PBEsol, with the gap widened to HSE06's run on Sc2SeS2 (Immm), carriers: holes finished: ε∞ (scissor-corrected to the HSE06 gap) = 7.4, ε_static (Eg widened to the HSE06 value) = 20.8
PBEsol, with the gap widened to HSE06's run on ordered Mg0.5Zn0.5S (Pna21), carriers: electrons finished: ε∞ (scissor-corrected to the HSE06 gap) = 4.3, ε_static (Eg widened to the HSE06 value) = 7.3
PBEsol, with the gap widened to HSE06's run on ordered Ba0.5Ca0.5Br2 (P2/c) finished: ε∞ (scissor-corrected to the HSE06 gap) = 3.0, ε_static (Eg widened to the HSE06 value) = 7.5
PBEsol, with the gap widened to HSE06's run on Cu2CdSiSe2S2 (C2) finished: ε∞ (scissor-corrected to the HSE06 gap) = 7.0, ε_static (Eg widened to the HSE06 value) = 10.0
PBEsol, with the gap widened to HSE06's run on SrHfN2 (P4/nmm) finished: ε∞ (scissor-corrected to the HSE06 gap) = 5.7, ε_static (Eg widened to the HSE06 value) = 26.4
PBEsol, with the gap widened to HSE06's run on MgCd3S4 (P-43m) finished: ε∞ (scissor-corrected to the HSE06 gap) = 4.8, ε_static (Eg widened to the HSE06 value) = 8.1
PBEsol, with the gap widened to HSE06's run on ReAlGe (P4/nmm), carriers: holes finished: ε∞ (scissor-corrected to the HSE06 gap) = 18.2, ε_static (Eg widened to the HSE06 value) = 42.0
PBEsol, with the gap widened to HSE06's run on AgCd2InS4 (I-42m) finished: ε∞ (scissor-corrected to the HSE06 gap) = 5.7, ε_static (Eg widened to the HSE06 value) = 9.2
PBEsol, with the gap widened to HSE06's run on ordered In1.5Al0.5O3 (R3), carriers: holes finished: ε∞ (scissor-corrected to the HSE06 gap) = 4.0, ε_static (Eg widened to the HSE06 value) = 12.6
PBEsol, with the gap widened to HSE06's run on Zn3BeO4 (I-42m) finished: ε∞ (scissor-corrected to the HSE06 gap) = 3.7, ε_static (Eg widened to the HSE06 value) = 8.9
PBEsol, with the gap widened to HSE06's run on Cs2BaBr4 (I-42d) finished: ε∞ (scissor-corrected to the HSE06 gap) = 2.9, ε_static (Eg widened to the HSE06 value) = 11.8
PBEsol, with the gap widened to HSE06's run on stannite CuZn2GaS4 finished: ε∞ (scissor-corrected to the HSE06 gap) = 5.9, ε_static (Eg widened to the HSE06 value) = 8.7
PBEsol, with the gap widened to HSE06's run on monoclinic digallium trisulfide (Cc) finished: ε∞ (scissor-corrected to the HSE06 gap) = 5.2, ε_static (Eg widened to the HSE06 value) = 9.6
PBEsol, with the gap widened to HSE06's run on AgCd2AlSe4 (I-42m) finished: ε∞ (scissor-corrected to the HSE06 gap) = 6.1, ε_static (Eg widened to the HSE06 value) = 9.4
PBEsol, with the gap widened to HSE06's run on wurtsalt ZnZrN2 (P3m1) finished: ε∞ (scissor-corrected to the HSE06 gap) = 7.6, ε_static (Eg widened to the HSE06 value) = 41.4
PBEsol, with the gap widened to HSE06's run on zinc-blende beryllium polonide finished: ε∞ (scissor-corrected to the HSE06 gap) = 8.3, ε_static (Eg widened to the HSE06 value) = 9.6